Computed values

With DFT-PBE, we obtain for orthorhombic Te in #51 (remark: doubtful) a mean distance to the closest neighbouring atom of 3.115 Å.
Calculations on CsHgAs3O6 in R3 (+2% biaxial strain in the (0001) plane, other dimensions held) with DFT-r2SCAN yield a mean distance to the closest neighbouring atom of 1.907 Å, a shortest center-to-vertex distance in the O coordination polyhedron of 1.685 Å and a maximum distance from O to its first-shell neighbors of 1.826 Å.
With DFT-PBE, we obtain for a 2D sheet of HfSn<sub>2</sub>Te<sub>3</sub>S<sub>2</sub>Se (+0.5% in-plane biaxial strain) a mean distance to the closest neighbouring atom of 2.687 Å, a vertical height h between the lowest and highest atoms of 3.547 Å, a shortest center-to-vertex distance in the Sn coordination polyhedron of 2.601 Å and a maximum distance from Sn to its first-shell neighbors of 3.110 Å.
With DFT-PBEsol, we obtain for tetragonal ordered PbSi<sub>1.5</sub>Ge<sub>2.5</sub> in #119 (in the Sn<sub>2</sub>Si<sub>3</sub>Ge<sub>5</sub> lattice) a mean distance to the closest neighbouring atom of 2.452 Å and a ⟨d<sub>NN</sub>⟩ (Pb site, 4-fold coordination) of 2.634 Å.
Calculations on trigonal TaWSe<sub>2</sub>Te<sub>2</sub> in #156 (biaxially strained by +3% in the (0001) plane, cell otherwise fixed) with rev-vdW-DF2 yield a mean distance to the closest neighbouring atom of 2.667 Å, a shortest center-to-vertex distance in the W coordination polyhedron of 2.601 Å and a maximum distance from W to its first-shell neighbors of 2.759 Å.
Calculations on monoclinic HfVNb<sub>2</sub>N<sub>4</sub> in #10 (biaxially strained by +1.6% in the (100) plane, cell otherwise fixed) with DFT (LDA) yield a mean distance to the closest neighbouring atom of 2.159 Å, a shortest center-to-vertex distance in the Hf coordination polyhedron of 2.178 Å and a maximum distance from Hf to its first-shell neighbors of 2.183 Å.
With PBE+D3(BJ), we obtain for trigonal Al<sub>4</sub>TeSe<sub>2</sub>S in #156 (in the Ga<sub>4</sub>TeSe<sub>2</sub>S lattice) a mean distance to the closest neighbouring atom of 2.478 Å and a ⟨d<sub>NN</sub>⟩ (Al site, 4-fold coordination) of 2.501 Å.
With DFT-PBEsol, we obtain for monoclinic Ta<sub>2</sub>W<sub>3</sub>Ge<sub>5</sub>Si<sub>5</sub> in #8 (uniaxially strained by -3.6% along [010], zero transverse strain) a mean distance to the closest neighbouring atom of 2.607 Å, a shortest center-to-vertex distance in the Ta coordination polyhedron of 2.601 Å and a maximum distance from Ta to its first-shell neighbors of 2.728 Å.
With DFT-PBEsol, we obtain for alpha-quartz SiO<sub>2</sub> (uniaxially strained by +2.4% along [0001], zero transverse strain) a mean distance to the closest neighbouring atom of 1.621 Å, a shortest center-to-vertex distance in the Si coordination polyhedron of 1.621 Å and a maximum distance from Si to its first-shell neighbors of 1.625 Å.
Calculations on tetragonal Sc<sub>2</sub>In<sub>3</sub>GaN<sub>6</sub> in #99 (uniaxially strained by +2.4% along [001], zero transverse strain) with DFT-PBE yield a mean distance to the closest neighbouring atom of 2.230 Å, a shortest center-to-vertex distance in the Sc coordination polyhedron of 2.123 Å and a maximum distance from Sc to its first-shell neighbors of 2.487 Å.
Calculations on orthorhombic BaSrTi<sub>2</sub>O<sub>6</sub> in #38 (biaxially strained by +1% in the (010) plane, cell otherwise fixed) with DFT-PBEsol yield a mean distance to the closest neighbouring atom of 2.062 Å, a shortest center-to-vertex distance in the Ti coordination polyhedron of 1.870 Å and a maximum distance from Ti to its first-shell neighbors of 2.111 Å.
With DFT-PBE, we obtain for cubic CoNi<sub>3</sub>Si<sub>8</sub> in #221 (biaxially strained by -1.5% in the (111) plane, cell otherwise fixed) a mean distance to the closest neighbouring atom of 2.305 Å, a shortest center-to-vertex distance in the Ni coordination polyhedron of 2.320 Å and a maximum distance from Ni to its first-shell neighbors of 2.336 Å.